First-principles data

BaO4Y2 (space group Fd-3m, No. 227), cesium substituting for barium, 1 of 8 replaced
functional: hybrid DFT (HSE06)
remark: doubtful: the run may have ended in a false, metastable or unconverged electronic or spin state
calculated widest DOS gap near the Fermi level E_F: 4.732 eV
calculated gap between the highest occupied and lowest unoccupied levels: 0.000 eV

ordered InSe0.875S0.125 (space group P3m1, No. 156), neutral interstitial fluorine, cell size N_atoms = 48
functional: HSE06+D3(BJ)
calculated widest DOS gap near the Fermi level E_F: 0.821 eV
calculated gap between the highest occupied and lowest unoccupied levels: 0.000 eV